Simulation summary

compound & space group & theory & Ir–Te nearest-neighbor distance [Å] & Pd–Te nearest-neighbor distance [Å] \\
\hline
PdIrTe$_4$ & P2/m, #10 & r²SCAN+rVV10 & 2.64 & 2.68 \\